r2SCAN gives an interstitial Pt atom in titanium disilicide (TiSi₂) (space group Fddd) (remark: not checked against measurements) a solution energy (against bulk Pt) of 1.34 eV.
optB86b-vdW on r2SCAN geometries gives a Ga-on-Al substitution in nickel monoaluminide (NiAl) (space group Pm3̄m) (chemical potentials bounded by the elemental phases or spontaneous vacancy formation, competing compounds not considered) (remark: not checked against measurements) a solution energy (Ni-rich, Ga from bulk Ga) of -0.73 eV and a solution energy (Al-rich, Ga from bulk Ga) of 0.34 eV.
r2SCAN on r2SCAN+rVV10 geometries predicts that one CO molecule in amorphous SiO₂ structure of typical density obtained via bond-switching moves (most stable site in a single supercell, center 2.78 Å from the nearest unperturbed host atom, shortest guest–host distance d(C–O) = 2.89 Å) (remark: not checked against measurements; the glass is a bond-switching model) has a solution energy (from the free gas, negative if bound) of -0.07 eV.
rev-vdW-DF2 on r2SCAN+rVV10 geometries predicts that one N2 molecule in Si₂N₂O (amorphous) (most stable site in a single supercell, center 2.48 Å from the nearest unperturbed host atom, shortest guest–host distance d(N–O) = 2.48 Å) (remark: not checked against measurements; a learned potential made the glass; for the intact gas, which may also react with the glass) has a solution energy (from the free gas, negative if bound) of 0.70 eV.
r2SCAN gives a Mn-on-Al substitution in titanium trialuminide (TiAl₃) (space group I4/mmm) (most favorable crystallographically distinct site) (remark: not checked against measurements) a solution energy (against bulk Mn and bulk Al) of 0.71 eV.
r2SCAN predicts that F trapped at a vacancy of Ta in Ta2N (space group P-31m) (F next to 3 Ta and 3 N, including the vacancy's formation, F taken from F2 gas, removed Ta referred to the pure element) (remark: not checked against measurements) has a solution energy (without zero-point energy) of -0.48 eV and a solution energy (with zero-point energy) of -0.45 eV.
r2SCAN gives an interstitial W atom in TiAlN₂ (space group I4₁/amd) (ordered alloy) (remark: not checked against measurements; it pushes an atom of Al off its site) a solution energy (against bulk W) of 10.84 eV.
optB86b-vdW on r2SCAN geometries gives an interstitial Co atom in titanium silicon carbide (Ti₃SiC₂) (space group P6₃/mmc) (remark: not checked against measurements) a solution energy (against bulk Co) of 0.53 eV.
r2SCAN on r2SCAN+rVV10 geometries predicts that one H2O molecule in Si₄O₅N₂ (amorphous) (most stable site in a single supercell, center 2.82 Å from the nearest unperturbed host atom, shortest guest–host distance d(H–O) = 2.04 Å) (remark: not checked against measurements; a learned potential made the glass; for the intact gas, which may also react with the glass) has a solution energy (from the free gas, negative if bound) of -0.39 eV.
r2SCAN on r2SCAN+rVV10 geometries gives one He atom in Ga₂O₃ (amorphous) (most stable site in a single supercell, center 2.72 Å from the nearest unperturbed host atom, shortest guest–host distance d(He–O) = 2.76 Å) (remark: not checked against measurements; a learned potential made the glass) a solution energy (from the free gas, negative if bound) of 0.06 eV.
RPBE on r2SCAN geometries gives tantalum interstitial in amorphous TaB₂ (inserted into the largest voids, then relaxed, average over sites) (remark: not checked against measurements; a learned potential made the glass) a solution energy (against bulk Ta) of -0.05 eV.
PBEsol on r2SCAN geometries gives aluminum interstitial in amorphous SiO₂ (charge state +2, EF at midgap, averaged over the lowest-energy site of each cell) (remark: not checked against measurements; a learned potential made the glass; charge or spin leaves the guest in some cells) a solution energy (against bulk Al) of 2.67 eV and a solution energy (against a free Al atom) of -1.14 eV.
r2SCAN gives an interstitial Al atom in titanium diboride (TiB₂) (space group P6/mmm) (remark: not checked against measurements; may not be converged with the cell's size; it pushes an atom of B off its site) a solution energy (against bulk Al) of 9.58 eV.
RPBE on rescaled r2SCAN geometries gives N trapped at a vacancy in Pd (space group Fm-3m) (N next to 5 Pd, including the vacancy's formation, N taken from N2 gas) (remark: not checked against measurements; run without spin, though r2SCAN would give the crystal moments) a solution energy (without zero-point energy) of 2.35 eV and a solution energy (with zero-point energy from r2SCAN) of 2.37 eV.
r2SCAN predicts that an extra Li atom in amorphous WO3 (charge +1, Fermi level at mid-gap, mean over cells' lowest sites) (remark: not checked against measurements; a learned potential made the glass; the glass settled further in some cells) has a solution energy (against bulk Li) of -4.72 eV and a solution energy (against a free Li atom) of -6.29 eV.
PBE0-D3(BJ) on r2SCAN+rVV10 geometries gives one triplet O2 molecule in a-C:H with 36 at.% H (modeled as C₉₆H₅₄) (most stable site in a single supercell, center 2.63 Å from the nearest unperturbed host atom, shortest guest–host distance d(O–H) = 2.55 Å) (remark: not checked against measurements; the glass is a bond-switching model; the search can miss sites where the gas takes an electron or reacts; another electronic state may be lower) a solution energy (from the free gas, negative if bound) of -0.20 eV.
r2SCAN gives aluminum interstitial in amorphous SrTiO₃ (charge state +3, EF at midgap, averaged over the lowest-energy site of each cell) (remark: not checked against measurements; a learned potential made the glass) a solution energy (against bulk Al) of -4.26 eV and a solution energy (against a free Al atom) of -7.85 eV.
HSE06 on r2SCAN geometries gives an extra Bi atom in FSG dielectric (SiOF) (7% F) (charge state +3, EF at midgap, averaged over the lowest-energy site of each cell) (remark: not checked against measurements; the glass is a bond-switching model) a solution energy (against a free Bi atom) of 4.75 eV.
r2SCAN+rVV10 predicts that one Ar atom in methyl-terminated OSG (SiCOH) with Me/Si ≈ 0.67 (Si₂₇C₁₈O₄₅H₅₄ cell) (most stable site in a single supercell, center 3.14 Å from the nearest unperturbed host atom, shortest guest–host distance d(Ar–H) = 3.19 Å) (remark: not checked against measurements; the glass is a bond-switching model) has a solution energy (from the free gas, negative if bound) of -0.24 eV and a zero-point correction to the solution energy of 0.01 eV.
PBEsol on r2SCAN geometries gives a Si-on-Al substitution in ruthenium aluminide (RuAl) (space group Pm3̄m) (chemical potentials bounded by the elemental phases or spontaneous vacancy formation, competing compounds not considered) (remark: not checked against measurements) a solution energy (Ru-rich, Si from bulk Si) of -1.88 eV and a solution energy (Al-rich, Si from bulk Si) of -0.63 eV.
r2SCAN gives an interstitial Mn atom in dimolybdenum nitride (Mo₂N) (space group I4₁/amd) (remark: not checked against measurements; the host's order may not be its lowest; the perfect host can distort, which makes this less sure; a lower, rearranged form of the interstitial may be missing) a solution energy (against bulk Mn) of 4.13 eV.
HSE06 on r2SCAN geometries predicts that magnesium interstitial in amorphous In₂O₃ (charge state +2, EF at midgap, averaged over the lowest-energy site of each cell) (remark: not checked against measurements; a learned potential made the glass) has a solution energy (against a free Mg atom) of -7.18 eV.
PBEsol on r2SCAN geometries predicts that cobalt interstitial in amorphous HfSiO₄ (charge state +1, EF at midgap, averaged over the lowest-energy site of each cell) (remark: not checked against measurements; a learned potential made the glass) has a solution energy (against bulk Co) of 2.07 eV and a solution energy (against a free Co atom) of -3.75 eV.
PBE0-D3(BJ) on r2SCAN+rVV10 geometries gives one He atom in amorphous Si3N4 (at one cell's lowest site, centred 2.7 Å from the nearest atom of the undisturbed glass, closest contact He to N 2.71 Å) (remark: not checked against measurements; a learned potential made the glass) a solution energy (from the free gas, negative if bound) of 0.06 eV.
PBEsol on r2SCAN geometries gives an extra Ga atom in amorphous phosphosilicate with eight Si per P (defect charge 0, energetically preferred site of each cell, arithmetic mean over cells) (remark: not checked against measurements; the glass is a bond-switching model) a solution energy (against bulk Ga) of 2.28 eV and a solution energy (against a free Ga atom) of -0.78 eV.
r2SCAN predicts that an extra In atom in amorphous Al3O3N (charge +3, Fermi level at mid-gap, mean over cells' lowest sites) (remark: not checked against measurements; a learned potential made the glass) has a solution energy (against bulk In) of 2.27 eV and a solution energy (against a free In atom) of -0.12 eV.
rev-vdW-DF2 on r2SCAN+rVV10 geometries predicts that one NH3 molecule in amorphous SiBCN with 8 at.% H (Si₂₈B₂₄N₅₄C₈H₁₀ model) (most stable site in a single supercell, center 1.83 Å from the nearest unperturbed host atom, shortest guest–host distance d(N–Si) = 1.88 Å) (remark: not checked against measurements; the glass is a bond-switching model; bonds of the glass change; for the intact gas, which may also react with the glass; counted from a lower form of the glass) has a solution energy (from the free gas, negative if bound) of -2.36 eV.
r2SCAN predicts that an interstitial Cl atom in tungsten (W) (space group Im3̄m) (lowest-energy site, Cl coordinated by 4 W, relative to gas-phase Cl₂) (remark: not checked against measurements) has a solution energy (without zero-point energy) of 8.39 eV and a solution energy (with zero-point energy) of 8.46 eV.
PBEsol on r2SCAN geometries predicts that a single Ir atom inserted into an amorphous SiN:H network with 20 at.% H (charge state +1, EF at midgap, averaged over the lowest-energy site of each cell) (remark: not checked against measurements; the glass is a bond-switching model; the glass settled further in some cells) has a solution energy (against bulk Ir) of 1.90 eV and a solution energy (against a free Ir atom) of -6.48 eV.
optB86b-vdW on r2SCAN geometries gives an interstitial Co atom in niobium diboride (NbB₂) (space group P6/mmm) (remark: not checked against measurements; it pushes an atom of B off its site) a solution energy (against bulk Co) of 4.38 eV.
optB86b-vdW on r2SCAN geometries predicts that an interstitial Cu atom in ditungsten carbide (W₂C) (space group P3̄1m) (remark: not checked against measurements) has a solution energy (against bulk Cu) of 3.18 eV.
PBE0-D3(BJ) on r2SCAN+rVV10 geometries predicts that one Xe atom in amorphous SiCN:H dielectric whose H atomic fraction is 21% (represented by Si₄₆N₃₂C₂₆H₂₈) (most stable site in a single supercell, center 2.35 Å from the nearest unperturbed host atom, shortest guest–host distance d(Xe–H) = 2.54 Å) (remark: not checked against measurements; the glass is a bond-switching model) has a solution energy (from the free gas, negative if bound) of 0.07 eV.